Task: estimate the r2SCAN+rVV10 result for Cu4HfTe4 (P-43m).
Answer: net moment 0.00 μB per atom

Task: estimate the r²SCAN result for cubic intermetallic Pd$_2$HfTl (#225).
Answer: net moment 0.00 μB per atom

Q: What does r2SCAN+rVV10 give for rhombohedral indium gallium selenide InGa$_3$Se$_4$ (#160)?
A: The net moment is 0.00 μB per atom.

Task: estimate the r2SCAN+rVV10 result for monoclinic Zr$_2$Se$_3$S$_3$ (#6).
Answer: net moment 0.00 μB per atom

Q: What does r²SCAN give for LaZnGeO (P4/nmm)?
A: The net moment is 0.00 μB per atom.

Q: What does r2SCAN+rVV10 give for tetragonal rubidium palladium hydride Rb$_3$PdH$_3$ (#123)?
A: The net moment is 0.00 μB per atom.

Task: estimate the r2SCAN+rVV10 result for monoclinic SbSI (#12).
Answer: net moment 0.00 μB per atom

Task: estimate the r²SCAN result for tetragonal technetium beryllium boride Tc$_2$BeB$_2$ (#127).
Answer: net moment 0.00 μB per atom

Task: estimate the HSE result for orthorhombic sodium copper hafnium selenide NaCuHfSe$_3$ (#63).
Answer: net moment 0.00 μB per atom

Task: estimate the r2SCAN+rVV10 result for tetragonal rubidium lead bromide RbPb$_2$Br$_5$ (#140).
Answer: net moment 0.00 μB per atom

Task: estimate the r²SCAN result for monoclinic Ba$_2$Sn(BO$_3$)$_2$ (#12).
Answer: net moment 0.00 μB per atom

Task: estimate the r²SCAN result for perovskite CaPdH$_3$.
Answer: net moment 0.00 μB per atom

Task: estimate the r2SCAN+rVV10 result for rhombohedral Bi$_2$InSe$_4$I (#160).
Answer: net moment 0.00 μB per atom

Q: What does r2SCAN+rVV10 give for InBi2PSe3 (P3m1, #156)?
A: The net moment is 0.00 μB per atom.

Q: What does r²SCAN give for orthorhombic intermetallic CuAuSn (#62)?
A: The net moment is 0.00 μB per atom.

Task: estimate the r2SCAN+rVV10 result for Pt3C2O2 (P-31m).
Answer: net moment 0.00 μB per atom

Q: What does rev-vdW-DF2 give for tetragonal MgPo$_2$ (#136)?
A: The net moment is 0.00 μB per atom.

Task: estimate the rev-vdW-DF2 result for monoclinic AlIBr$_4$ (#5).
Answer: net moment 0.00 μB per atom

Q: What does r2SCAN+rVV10 give for orthorhombic strontium platinum silver phosphide Sr$_2$PtAgP$_2$ (#51)?
A: The net moment is 0.00 μB per atom.

Task: estimate the r2SCAN+rVV10 result for hexagonal lithium tin bromide LiSnBr$_3$ (#173).
Answer: net moment 0.00 μB per atom

Task: estimate the r²SCAN result for tetragonal K$_2$Na(BF$_4$)F$_2$ (#119).
Answer: net moment 0.00 μB per atom

Task: estimate the r2SCAN+rVV10 result for monoclinic LuIn$_4$P$_5$S$_{20}$ (#5).
Answer: net moment 0.00 μB per atom

Q: What does r²SCAN give for rhombohedral potassium yttrium sulfide KYS$_2$ (#166)?
A: The net moment is 0.00 μB per atom.

Task: estimate the r²SCAN result for rhombohedral strontium thorium manganese arsenide Sr$_2$ThMn$_2$As$_4$ (#166).
Answer: net moment 0.00 μB per atom